PBEsol run on tantalum trialuminide [I4/mmm, tetragonal], D022 structure, in shear on (010) along [100], other stresses relaxed (remark: not checked against measurements) finished: engineering shear strain at the peak stress = 24.5 %
r2SCAN run on trinickel aluminide [Pm-3m, cubic] (remark: run without spin, though r2SCAN would give the crystal moments) finished: lattice constant a = 3.523 Å [observed: a = 3.57 Å (L1_2 (γ'), 298 K, stoichiometric)]
PBEsol (partly with r2SCAN force constants) + T-matrix and Boltzmann transport run on wurtzite aluminum nitride [P63mc, hexagonal], C_{N}, zero charge, 1 unpaired e⁻, directional avg. (remark: the same calculation in r2SCAN missed its lab check; leaves out scattering by the defect's spin or reorientation; from a small supercell, whose images affect the defect strongly; rough, as a distortion around the defect is nearly unstable; the force constants are rough; sensitive to a small gap between the defect's levels) finished: lattice thermal conductivity at 300 K (1e17 defects/cm³) = 305 W/(m K), lattice thermal conductivity at 300 K (1e18 defects/cm³) = 277 W/(m K), lattice thermal conductivity at 300 K (1e19 defects/cm³) = 210 W/(m K), lattice thermal conductivity at 300 K (1e20 defects/cm³) = 98.5 W/(m K), lattice thermal conductivity at 300 K (1e21 defects/cm³) = 21.0 W/(m K)
r2SCAN+rVV10 run on otherwise H-terminated Si(110), band of the torsion of SiH bonded to Ge (mixed with the bend of H bonded to two Si; one mode per cell) at the reacting site after the step SiH2Cl* → SiH* + HCl(g) (at two bonded surface atoms (Ge-SiH2Cl and Ge-H)), cell area 1.3 nm² (remark: the product may have lower forms) finished: share of the named motion in the band = 48 %
r2SCAN on HSE06 geometries run on β-silicon nitride, Au_{i}, charge 0, spin 1/2, about C3h symmetry, nucleus: N with 3 Si at 1.75 to 1.77 Å, 2.54 Å from the atom with the most spin, mean of 3 alike (remark: in a test radical the isotropic part was over 25% off the all-electron value) finished: isotropic ¹⁴N hyperfine coupling a = 13.4 MHz, axial ¹⁴N hyperfine coupling b (A∥ = a + 2b) = 4.72 MHz
r2SCAN run on Zr_Ru substitutional defect in amorphous Ru50Ta50, averaged over the different sites (remark: not checked against measurements; a learned potential made the glass; only 2 sites gave a value) finished: substitution energy (against bulk Zr and bulk Ru) = 0.77 eV
r2SCAN+rVV10 run on amorphous Al2O3 with 7.2×10¹⁴ OH/cm², reaction O-H* + Mo(NtBu)2(NMe2)2 → O-Mo(NtBu)2(NMe2)* + HNMe2 (Mo(NtBu)2(NMe2)2 = bis(tert-butylimido)bis(dimethylamido)molybdenum) at a full inhibitor layer of ethanol (bound by EtOH + OH* → C2H5O* + H2O; 5.4 per nm²), 1.11 nm² supercell (remark: not checked against measurements; a surface atom is drawn up, over an unknown barrier; an unconfirmed saddle; crowded by its periodic images; one patch of a glass that a learned potential made; the slab has a lower form) finished: activation barrier (from the adsorbed state) = 2.72 eV
r2SCAN + Boltzmann transport with a constant mean free path run on GaYZn [P63/mmc, hexagonal], after r2SCAN structural relaxation (remark: this method missed its lab check; a component's sign depends on the scattering that is assumed; the bands' parts of the mean Hall coefficient nearly cancel, so unequal scattering could change even its sign) finished: ordinary weak-field Hall coefficient at 295 K (negative if electron-like) (field along a) = 1.10 ×10⁻¹⁰ m³/C, ordinary weak-field Hall coefficient at 295 K (negative if electron-like) (field along c) = -1.08 ×10⁻¹⁰ m³/C, ordinary weak-field Hall coefficient at 295 K (negative if electron-like) (averaged over directions) = 0.376 ×10⁻¹⁰ m³/C
scalar-relativistic ωB97M-V run on single gas-phase pair of neutral Br and La atoms, unrestricted formalism, lowest electronic state obtained (remark: unlike r2SCAN's) finished: net number of unpaired spins (2 Å apart) = 0.00, net number of unpaired spins (2.2 Å apart) = 0.00, net number of unpaired spins (2.4 Å apart) = 0.00
r2SCAN+rVV10 run on hydrogenated amorphous silicon carbonitride (SiCN:H) with 21% H (modelled as Si46N32C26H28), reaction Si-N + NH3 → Si-NH2 + H-N of one molecule with one Si-N bond, at one 1.81 Å bond picked as typical, with the attacked Si bonded to 3 N and 1 C, and the leaving N to 3 Si at angles of 113° and 121° to the bond, before the molecule comes (remark: the glass is a bond-switching model) finished: Bader charge of the attacked Si = 3.02 e, Bader charge of the leaving N = -2.28 e
PBEsol on r2SCAN geometries run on molybdenum [Im-3m, cubic], C interstitial at the (112) coherent twin boundary (remark: not checked against measurements; may not be converged with the cell's size) finished: segregation energy (on the lowest site in the fault, negative if bound) = -1.298 eV
r2SCAN run on elemental silver [Fm-3m, cubic], freestanding (110) thin film (t = 0.44 nm), thickness 3 ML, temperature 300 K, current direction [1-10] (remark: not checked against measurements) finished: ballistic conductance per width = 5.55 G₀/nm, ballistic conductance per cross-sectional area = 0.988 ×10¹⁵ S/m², ratio to the bulk's ballistic conductance per area = 1.09, ratio to the bulk's conductivity (at the same constant relaxation time) = 1.04
DD-r2SCAN run on monoclinic hafnia, Ir_{Hf}, total magnetic moment 0 μB for q = -1 and 1 μB for q = -2 (remark: a lower electronic state was found; one charge is never the lowest (negative U); such values missed their lab check) finished: relaxation energy (charge -1, from the geometry of charge -2) = 3.31 eV, relaxation energy (charge -2, from the geometry of charge -1) = 1.72 eV
PBEsol run on wurtzite GaN alloyed with Lu at 33.3% of the cation sites, (0001) film, equibiaxial strain +1%, one SQS realization (Ga32Lu16N48), single polarization domain (remark: not checked against measurements) finished: elastic constant C11 = 241 GPa, elastic constant C12 = 121 GPa, elastic constant C13 = 113 GPa, elastic constant C33 = 197 GPa, elastic constant C44 = 71 GPa
PBEsol run on polar orthorhombic (Pca21) Hf0.5Zr0.5O2 with Ba on 3.12% of the cation sites and compensating vacancies on 1.56% of the O sites, stress-free, one quasi-random Zr16Hf15BaO63 cell, lowest unconstrained path found for polarization reversal in 32 formula units (remark: not checked against measurements) finished: switching barrier = 51.1 meV per formula unit
PBEsol run on (W, N) co-doped rutile TiO2 with 1 W replacing Ti and 2 N replacing O in 8 formula units, lowest-energy configuration found, relaxed at zero stress, space group Cm, ideal rutile axes a ≤ b, single domain, clamped, 0 K (remark: the same calculation in r2SCAN+rVV10 missed its lab check; the cell is polar, so this may be a frozen ferroelectric's response; undoped rutile TiO2 comes out much too soft) finished: lowest principal static permittivity = 167, middle principal static permittivity = 226, highest principal static permittivity = 253
HSE06-D3//r2SCAN+rVV10 run on adsorption of HfCl4 on fluorinated wurtzite ZnO(0001) carrying 5.6 bridging F per square nanometre, molecular adsorbate, areal density 0.92 nm⁻² (remark: not checked against measurements; the slab has an unscreened polarization field; a bond of the surface opens) finished: adsorption energy (negative if bound) = -3.15 eV
PBE0-D3(BJ)/SMD//B3LYP-D4 run on aqueous-phase oxidation of SiH(OH)2-GeH3 (a model cluster for SiGe) with H2O2 at the Si-Ge bond, reactants plus 3 explicit H2O, etchant conc. 1 M, multistep oxidative route (remark: this method missed its lab check; in ωB97M-V/SMD it lies below a neighboring minimum, so is no barrier from that side) finished: Gibbs energy of the first transition state relative to the separated reactants (Si-O forms and H transfer, 25 °C) = 71.0 kJ/mol, Gibbs energy of the second transition state relative to the separated reactants (2 H transfers, 25 °C) = 64.3 kJ/mol
rev-vdW-DF2 run on BCl3 on clean C54-TiSi2(001), molecular adsorbate, areal density 0.64 nm⁻² (remark: the thin slab distorts; the surface is metastable, as it has a lower form) finished: shortest bond from adsorbate Cl to surface Ti = 2.62 Å
ωB97X-D3(BJ) run on gaseous HfCl2Br⁻, singlet, anion of: bromodichlorohafnium finished: harmonic wavenumber (mode 1 of 6 in ascending order) = 37 cm-1, harmonic wavenumber (mode 2 of 6 in ascending order) = 52 cm-1, harmonic wavenumber (mode 3 of 6 in ascending order) = 67 cm-1, harmonic wavenumber (mode 4 of 6 in ascending order) = 220 cm-1, harmonic wavenumber (mode 5 of 6 in ascending order) = 324 cm-1, harmonic wavenumber (mode 6 of 6 in ascending order) = 329 cm-1
PBE0-D3(BJ)/SMD//B3LYP-D4 run on Si–Si bond cleavage in the silicon cluster model SiH2(SiH3)-SiH3 by HF and acetic acid in aqueous solution, reactants plus 3 explicit H2O, preformed etchant complex conc. 1 M, associative mechanism (remark: this method missed its lab check) finished: Gibbs energy of the reactant complex relative to the separated reactants (25 °C) = 35.2 kJ/mol, Gibbs energy of the intermediate relative to the separated reactants (adduct, 25 °C) = 83.9 kJ/mol, Gibbs energy of the second transition state relative to the separated reactants (Si-Si breaks and H transfer, 25 °C) = 108.6 kJ/mol, Gibbs energy of the product complex relative to the separated reactants (25 °C) = -26.9 kJ/mol
B2GP-PLYP-D3(BJ)//ωB97X-D3(BJ) run on Br atom loss from gaseous SiBrI3 to form SiI3 (remark: not checked against measurements) finished: bond dissociation energy at 0 K = 3.52 eV
DLPNO-CCSD(T)/CBS//B3LYP-D4 plus ωB97M-V/SMD solvation run on rupture of the Si–N linkage upon HF2⁻ attack on Si(OH)3–NH2 (a molecular model of silicon nitride) in aqueous media, plus 3 explicit H2O, etchant conc. 1 M, proceeding associatively (remark: this method missed its lab check; ωB97M-V's Si-N barriers are far below those from measured etch rates) finished: Gibbs energy barrier at 25 °C (largest rise from the reactants or any minimum reached first) = 39.1 kJ/mol, log10 of the Eyring rate per bond in s⁻¹ (25 °C, 1 mol/L of etchant) = 5.9
optB88-vdW//rev-vdW-DF2 run on surface reaction Al(CH2CHCH2)(CH3)2_ads → Al(CH2CHCH2)(CH3)_ads + CH3_ads at the Al/Ir-terminated (110) surface of IrAl (remark: the same calculation in rev-vdW-DF2 missed its lab check; close to its periodic image, so may depend on the cell's size) finished: activation barrier from the adsorbed reactant = 0.41 eV, energy of the transition state relative to the gas-phase reactant = -2.24 eV